WSeS, sheet | HSE06@PBE (remark: doubtful) | ionization potential: 5.4 eV
ScTeCl, two-dimensional crystal, -2% uniaxial strain along the shortest lattice vector | GGA-PBEsol | ionization potential: 7.0 eV
As2S3, two-dimensional crystal | HSE06@PBE | ionization potential: 6.3 eV
VS2, two-dimensional crystal, ε_biax = +3% in plane | r²SCAN | ionization potential: 6.3 eV
AsSbSTe2, two-dimensional crystal | GGA-PBEsol (remark: doubtful) | ionization potential: 5.8 eV
MoCl3, two-dimensional crystal, ε_biax = +3.6% in plane | GGA-PBE (remark: doubtful) | ionization potential: 5.2 eV
TiS2, sheet | HSEsol | ionization potential: 6.0 eV
Bi4Te3Se3, sheet | PBEsol+D3 | ionization potential: 5.7 eV
WS2, two-dimensional crystal, ε_biax = +2% in plane | WC | ionization potential: 5.7 eV
GeP, two-dimensional crystal, ε_biax = -1.2% in plane | GGA-PBEsol | ionization potential: 5.6 eV
Sb2Te3, sheet, +3% biaxial strain in its plane | PBE+D3(BJ) | ionization potential: 5.1 eV
NaScI4, two-dimensional crystal | r²SCAN | ionization potential: 6.4 eV
PtSSe, two-dimensional crystal, ε_biax = +3% in plane | LDA | ionization potential: 6.1 eV
BiSbIBr5, sheet, +1.5% biaxial strain in its plane | GGA-PBE (remark: doubtful) | ionization potential: 6.8 eV
Al2Te3, two-dimensional crystal | r²SCAN | ionization potential: 5.6 eV
WTe2, two-dimensional crystal, ε_biax = +0.5% in plane | GGA-PBE | ionization potential: 4.7 eV
HfSSe, sheet | HSEsol | ionization potential: 6.3 eV
MoWS4, sheet, +3% uniaxial strain in its plane, at right angles to a shortest lattice vector | LAK | ionization potential: 6.0 eV
CuAlI4, sheet | PW91 | ionization potential: 4.9 eV
BiSbSe3, two-dimensional crystal | LDA (remark: doubtful) | ionization potential: 5.9 eV
ordered SnS0.75Se0.25, two-dimensional crystal | GGA-PBEsol (remark: doubtful) | ionization potential: 4.2 eV
ordered GaTe0.5Se0.5, two-dimensional crystal | GGA-PBEsol (remark: doubtful) | ionization potential: 5.6 eV
CdNi2Cl6, two-dimensional crystal | GGA-PBEsol | ionization potential: 6.6 eV
Hf2S2SeTe, sheet | GGA-PBE | ionization potential: 4.9 eV